First-principles data

[PBEsol] wurtzite GaN with Zn on 16.7% of the cation sites and Nb on 8.33% of the cation sites, stress-free, one quasi-random Ga36Zn8Nb4N48 cell, single domain (remark: not checked against measurements): C11 = 301 GPa, C12 = 127 GPa, C13 = 100 GPa, C33 = 322 GPa, C44 = 76 GPa